{"compound": "rhombohedral Li4NaNBr2(11-20)", "space_group": "R-3m", "system": "thickness t = 5.7 Å", "method": "HSE06", "computed minimum vertical band gap [eV]": 2.431}
{"compound": "monoclinic TiRb2Br4I2(010)", "space_group": "C2/m", "system": "thickness t = 11.2 Å", "method": "PBEsol", "surface energy γ [J/m^2]": 0.08}
{"compound": "PtNi6", "space_group": "R-3", "method": "r2SCAN", "cell volume per atom [Å³/atom]": 11.3}
{"compound": "monoclinic ZrSrSbAsO8", "space_group": "Cm", "method": "PBEsol", "remark": "doubtful: the cell and its end members may not have kept one structure", "formation energy referenced to the C2/m phases of SrZrAs2O8 and SrZrSb2O8 [meV per atom]": 58.52}
{"compound": "tetragonal Pd2CaGeSi", "space_group": "I4mm", "system": "Sn_Si defect, substitution level 1/5", "method": "r2SCAN", "a [Å]": 4.307, "c [Å]": 10.04, "mean distance between the dopant and its 5 nearest neighbours [Å]": 2.660, "volume change per atom [%]": 3.424}
{"compound": "Ruddlesden-Popper ZrBa2O4(100)", "space_group": "I4/mmm", "system": "thickness t = 10.4 Å", "method": "HSE06", "computed bandgap energy [eV]": 3.63}
{"compound": "rhombohedral ZnHf2N(11-20)", "space_group": "R-3m", "system": "thickness t = 8.0 Å", "method": "HSE06", "density of states within about 0.2 eV of the Fermi energy [states/eV per atom]": 0.380}
{"compound": "triclinic Al2In2AsSb3", "space_group": "P1", "system": "neutral Va_Al defect (next to 2 As and 2 Sb), 32-atom cell, chemical potentials of the pure elements", "method": "r2SCAN", "energy of formation [eV]": 3.16}
{"compound": "SnGeSi4", "space_group": "I-4m2", "system": "neutral Si vacancy (next to 2 Ge and 2 Si), 30-atom cell, from the pure elements", "method": "r2SCAN+SOC", "energy of formation [eV]": 3.47}
{"compound": "tetragonal K5HBr4", "space_group": "I4/mmm", "method": "PBEsol", "CBM effective mass [m₀]": 0.42}
{"compound": "OsOF3", "space_group": "Cmcm", "system": "sheet, 2 layers", "method": "rVV10", "remark": "doubtful", "density of states within about 0.2 eV of the Fermi energy [states/eV per atom]": 0.162}
{"compound": "KCl3", "space_group": "P-1", "system": "(001) surface, 22.8 Å film", "method": "HSEsol", "electron affinity χ [eV]": 4.18}
{"compound": "Ba2SrIn", "space_group": "P4/mmm", "system": "La substituting for Sr, 1 in 8", "method": "r2SCAN", "density of states within about 0.4 eV of the Fermi energy [states/eV per atom]": 1.127}
{"compound": "D022 TaAl3", "space_group": "I4/mmm", "system": "Sb substituting for Al (site 1 of 2), 1 in 27", "method": "rev-vdW-DF2", "remark": "doubtful: it includes the strain energy of another functional's geometry", "substitution energy E_sub [eV]": 2.29}
{"compound": "cubic GaRhVTi(110)", "space_group": "F-43m", "system": "thickness t = 4.3 Å", "method": "HSE06", "remark": "doubtful: this k-mesh is coarse for a metal", "electron work function [eV]": 4.31}
{"compound": "monoclinic Ni4MnSi5Ge", "space_group": "Cm", "method": "r2SCAN", "formation energy from the elements [eV/atom]": -0.20}